Crystal	Space group	Case	Functional	Remark	Isotropic part of the ¹¹⁵In hyperfine interaction [MHz]	Axial hyperfine parameter b for indium-115 (with A∥ = a + 2b) [MHz]
bixbyite indium oxide	-	Y_In center, charge +1, spin 1/2, on the In site with 6 O at a mean 2.19 Å, about C2 symmetry, nucleus: In with 6 O at 2.16 to 2.24 Å, 2.24 Å from the atom with the most spin, mean of 2 alike	r2SCAN on HSE06 geometries	the isotropic part lacks core polarization	-53.6	-1.16
monoclinic InGaZnO₄ (IGZO)	P2/m	V_In–Sn_In, Ga and Zn ordered in rows, charge -1, spin 1/2, on the In site with 6 O at a mean 2.19 Å and the In site with 6 O at a mean 2.19 Å, about C1 symmetry, nucleus: In with 6 O at 2.14 to 2.22 Å, 5.07 Å from the atom with the most spin	PBEsol on HSE06 geometries	the isotropic part lacks core polarization	-5.55	0.21